DFT results

At the B3LYP-D4/C-PCM with 12 explicit outer waters level, aqueous [As(HO2)3(OH)3]⁻ (octahedral, singlet, ligand bound by 3 O, protonated at O ×3; ligand, in any protonation state: peroxide) shows a ⟨r(As–O_lig)⟩ of 1.898 Å, an average As–OH bond length of 1.831 Å, a number of solute–outer water hydrogen bonds with the solute as donor of 3 and a number of hydrogen bonds accepted from outer-sphere water molecules of 8.